DFT results

YNi2Ga (space group No. 194) by hybrid DFT (HSE06) (remark: doubtful: it includes the strain energy of another functional's geometry) → energy of formation -0.59 eV per atom
Cu2ThSb2 (space group No. 164) by PET-OMat-S (machine-learned potential) → energy of formation -0.37 eV per atom
Pd2AgSn (space group No. 225) by hybrid DFT (HSE06) (remark: doubtful: it includes the strain energy of another functional's geometry) → energy of formation -0.53 eV per atom
Cs2H2FCl3 (space group No. 42) by hybrid DFT (HSE06) → energy of formation -1.62 eV per atom
SnPt3S6Se2 (space group P3m1) by optPBE-vdW → energy of formation -0.44 eV per atom
In6P5Sb (space group No. 21) by DFT (PBEsol) → energy of formation -0.16 eV per atom
BaCu2S2 (space group No. 164) by PET-OMAD-S (machine-learned potential) → energy of formation -0.92 eV per atom
CsRb2Na3Sb2 (space group R-3m) by hybrid DFT (HSE06) → energy of formation -0.44 eV per atom